Calculated properties

TiMo3S4Se4 in P3m1, neutral S vacancy (site 1 of 4), 36-atom cell, from the pure elements; PET-OMat-S (machine-learned potential) (remark: doubtful: it includes the strain energy of another functional's geometry); energy of formation 3.0 eV
Ca2Cr3O8 (110) surface in C2/m, no. 12, 15.3 Å thick film; r2SCAN (remark: doubtful: it includes the strain energy of another functional's geometry); surface energy γ 0.9 J m⁻²
La2BiSbTe2 in P-4m2, no. 115, Mn on the Bi site, on 1 of 4 sublattice sites; r2SCAN-L (remark: doubtful: the moment doesn't fit the electron count, so bands are partly filled on this k-mesh); total magnetization of the cell 5.328 Bohr magnetons; largest single-site spin moment (m_max) 4.259 Bohr magnetons
ScRu2Ga2 in P4/mbm, (100) surface, 14.1 Å film; r2SCAN+SOC; density of electronic states g(E) within roughly 0.2 eV on either side of the Fermi level 0.446 states/eV per atom
Sn2GeSi (010) surface in P21/m, no. 11, 8.6 Å layer with hydrogen surface passivation; PBEsol; ionisation energy 4.6 eV
KMnVF6 (11-20) surface in P312, no. 149, 5.5 Å thick film; WC; conduction band minimum below the vacuum level 2.9 eV
Y6Ga2O in Fm-3m, no. 225; PBEsol; volume per atom 23 Å3/atom
FeCoGa2 in P4/mmm, no. 123, neutral vacant Fe site, 32-atom supercell, elemental reference states; r2SCAN (remark: doubtful); energy of formation -1.7 eV